First-principles data

| Compound | Space group | Case | Theory | Density of states within about 0.2 eV of the Fermi energy [states/eV per atom] |
|---|---|---|---|---|
| Zr2ZnAl | Amm2, No. 38 | (010) surface, 8.4 Å thick film | HSE12s | 0.854 |